compound; space group; method; result
Pd₅Pu; Cmmm, #65; DFT-r2SCAN; "imaginary part of the interband dielectric function at 0.5 eV 59; imaginary part of the interband dielectric function at 0.75 eV 33; imaginary part of the interband dielectric function at 1 eV 29; imaginary part of the interband dielectric function at 1.25 eV 29; imaginary part of the interband dielectric function at 1.5 eV 28; imaginary part of the interband dielectric function at 2 eV 20"
CaGe₂LaPt; C2/m, #12; DFT-r2SCAN; "imaginary part of the interband dielectric function at 3 eV 10; imaginary part of the interband dielectric function at 5 eV 8.0"